DFT results

bixbyite indium(III) oxide, pair made of a zinc substitutional on indium and a zinc substitutional on indium by r2SCAN → binding energy (Zn_In× + Zn_In× → (Zn_In-Zn_In)×, energy cost of separating the pair) 0.42 eV, binding energy (Zn_In′ + Zn_In′ → (Zn_In-Zn_In)′′, energy cost of separating the pair) -0.37 eV
InGaN2 (Pmc21), Mg on In's site, in equilibrium with the phases into which the crystal would decompose by r2SCAN with HSE06 band edges → formation energy in the 0 charge state with the Fermi level at the valence band maximum 1.71 eV, formation energy in the -1 charge state with the Fermi level at the valence band maximum 1.76 eV
Sc4As3Te(0001) (#194), terminated by half a plane of Te over Sc by r2SCAN → E_surf 0.99 J m-2
AgGeNbO5(110) (#15), terminated by O over AgGeO, from the bulk band edges by HSE06 → ionization energy 7.33 eV